Calculated properties

Task: estimate the PBE+D3 result for a sheet of hexagonal GaTe in P63/mmc (2 layers).
Answer: VBM depth below vacuum 4.88 eV
Measurements on GaTe (C2/m) find an ionisation energy of 4.95 eV.